compound; symmetry; system; method; result
AuNiY; P21/c, No. 14; (0 0 1) facet, 10.3 Å thick film; DFT (PBEsol); surface energy 1.59 J/m²
GaZn8Ag2; C2/m, No. 12; -; optPBE-vdW; average DOS within approximately ±0.4 eV of the Fermi level 0.279 states/eV per atom